Crystal	Symmetry	Functional	Average volume per atom [Å3/atom]
Rb$_3$CuCoO$_5$	P1	DFT (r2SCAN)	20